Calculated properties

PET-OMAD-S (machine-learned potential) gives Mg1 Se7 Te1 Zn7 in P3m1 a formation energy of -0.7 eV/atom.